Within PBEsol, BaFCl (space group P$\bar{6}$m2, hexagonal) (remark: doubtful: two programs disagree under PBEsol) is found to have a κ$_{L}$ perpendicular to c at 300 K of 1.675 W/(m K).
Within r2SCAN, GeSiC$_{2}$ (space group R3m, rhombohedral) (remark: doubtful: two programs disagree under PBEsol) is found to have a κ$_{L}$ perpendicular to c at 300 K of 212.9 W/(m K).